{"compound": "a-Ga-Zn-O (cation ratio Ga:Zn = 1:5)", "system": "Zn atom (bonded to 4 O; 2.92 Å from the defect) at an O vacancy holding one H (charge -1; as H on metal; the missing O was bonded to 2 Ga and 1 Zn; nearest metals Ga at 1.6 Å, Zn at 2.0 Å, Ga at 2.9 Å, Zn at 3.0 Å and Zn at 3.3 Å)", "method": "r2SCAN", "remark": "not checked against measurements; a learned potential made the glass; metals trap two of the electrons, and in HSE06 such forms are almost never as stable as charge +1; without the cell's charged background, about 0.2 eV higher per unit of positive charge; with the core hole its sign may differ", "initial-state Zn 1s binding-energy shift (relative to its element's mean in the defect-free film) [eV]": 0.63, "initial-state Zn 1s binding-energy shift (relative to the same atom without the defect) [eV]": 0.20}
{"compound": "amorphous In-Zn oxide (In:Zn = 1:2)", "system": "Zn atom (bonded to 4 O; 3.37 Å from the defect) at an O vacancy holding one H (charge -1; as H on metal; the missing O was bonded to 3 In and 1 Zn; nearest metals In at 2.2 Å, In at 2.2 Å, Zn at 2.3 Å, In at 2.3 Å and In at 3.1 Å)", "method": "r2SCAN", "remark": "not checked against measurements; a learned potential made the glass; it may ionize in a larger cell; metals trap two of the electrons, and in HSE06 such forms are almost never as stable as charge +1; without the cell's charged background, about 0.2 eV higher per unit of positive charge; with the core hole its sign may differ", "initial-state Zn 1s binding-energy shift (relative to its element's mean in the defect-free film) [eV]": 0.02, "initial-state Zn 1s binding-energy shift (relative to the same atom without the defect) [eV]": 0.05}
{"compound": "a-Ga-Zn-O (cation ratio Ga:Zn = 1:2)", "system": "Zn atom (bonded to 5 O; to 4 O without the defect; 2.52 Å from the defect) at an O vacancy holding two H (charge +2; as one H on metal and a hydroxyl; the missing O was bonded to 1 Ga and 3 Zn; nearest metals Ga at 1.7 Å, Zn at 2.3 Å, Zn at 2.8 Å, Zn at 3.0 Å and Zn at 3.4 Å)", "method": "r2SCAN", "remark": "not checked against measurements; a learned potential made the glass; without the cell's charged background, about 0.2 eV higher per unit of positive charge; with the core hole its sign may differ", "initial-state Zn 1s binding-energy shift (relative to its element's mean in the defect-free film) [eV]": 0.01, "initial-state Zn 1s binding-energy shift (relative to the same atom without the defect) [eV]": 0.57}
{"compound": "a-Ga-Zn-O (cation ratio Ga:Zn = 2:1)", "system": "Zn atom (bonded to 4 O; 3.44 Å from the defect) at an O vacancy (charge 0; the missing O was bonded to 2 Ga and 1 Zn; nearest metals Ga at 1.6 Å, Zn at 1.8 Å, Ga at 2.3 Å, Ga at 2.5 Å and Zn at 3.4 Å)", "method": "r2SCAN", "remark": "not checked against measurements; a learned potential made the glass; with the core hole its sign may differ", "initial-state Zn 1s binding-energy shift (relative to its element's mean in the defect-free film) [eV]": -0.15, "initial-state Zn 1s binding-energy shift (relative to the same atom without the defect) [eV]": 0.01}
{"compound": "a-In-Zn-O (cation ratio In:Zn = 1:3)", "system": "Zn atom (bonded to 5 O; 3.41 Å from the defect) at an O vacancy with one H 3.9 Å away (charge -1; as H on metal; the missing O was bonded to 1 In and 3 Zn; the metals nearest to the vacant site are Zn at 1.5 Å, Zn at 1.7 Å, Zn at 1.8 Å, Zn at 2.6 Å and Zn at 2.9 Å)", "method": "r2SCAN", "remark": "not checked against measurements; a learned potential made the glass; metals trap two of the electrons, and in HSE06 such forms are almost never as stable as charge +1; without the cell's charged background, about 0.2 eV higher per unit of positive charge; with the core hole its sign may differ", "initial-state Zn 1s binding-energy shift (relative to its element's mean in the defect-free film) [eV]": -0.16, "initial-state Zn 1s binding-energy shift (relative to the same atom without the defect) [eV]": 0.05}
{"compound": "a-In-Zn-O (cation ratio In:Zn = 1:1)", "system": "Zn atom (with a share of the trapped electrons; neighbours O at 1.98, 2.02 and 2.10 Å; nearest metal In at 2.72 Å; 4.08 Å from the defect) at interstitial H (charge -1; as a hydroxyl; nearest metals Zn at 2.5 Å, Zn at 2.6 Å, Zn at 2.7 Å, In at 2.9 Å and Zn at 3.2 Å)", "method": "r2SCAN", "remark": "not checked against measurements; a learned potential made the glass; it may ionize in a larger cell; metals trap two of the electrons, and in HSE06 such forms are almost never as stable as charge +1; without the cell's charged background, about 0.2 eV higher per unit of positive charge; with the core hole its sign may differ", "initial-state Zn 1s binding-energy shift (relative to its element's mean in the defect-free film) [eV]": 0.68, "initial-state Zn 1s binding-energy shift (relative to the same atom without the defect) [eV]": 0.43}
{"compound": "a-Ga-Zn-O (cation ratio Ga:Zn = 1:1)", "system": "Zn atom (bonded to 4 O; 2.88 Å from the defect) at an O vacancy holding one H (charge +1; as H on metal; the missing O was bonded to 3 Ga; nearest metals Ga at 1.9 Å, Ga at 2.4 Å, Ga at 2.8 Å, Zn at 2.9 Å and Zn at 3.4 Å)", "method": "r2SCAN", "remark": "not checked against measurements; a learned potential made the glass; without the cell's charged background, about 0.2 eV higher per unit of positive charge; with the core hole its sign may differ", "initial-state Zn 1s binding-energy shift (relative to its element's mean in the defect-free film) [eV]": -0.13, "initial-state Zn 1s binding-energy shift (relative to the same atom without the defect) [eV]": -0.02}
{"compound": "amorphous mixed oxide of indium, gallium and zinc in the atomic proportions 1:3:6", "system": "Zn atom (bonded to 4 O; 2.48 Å from the defect) at interstitial H (charge -1; as H on metal; nearest metals Zn at 1.7 Å, Ga at 1.7 Å, Zn at 2.5 Å, Zn at 2.9 Å and Zn at 3.1 Å)", "method": "r2SCAN", "remark": "not checked against measurements; a learned potential made the glass; usually not the lowest form at this charge; without the cell's charged background, about 0.2 eV higher per unit of positive charge; with the core hole its sign may differ", "initial-state Zn 1s binding-energy shift (relative to its element's mean in the defect-free film) [eV]": -0.03, "initial-state Zn 1s binding-energy shift (relative to the same atom without the defect) [eV]": 0.04}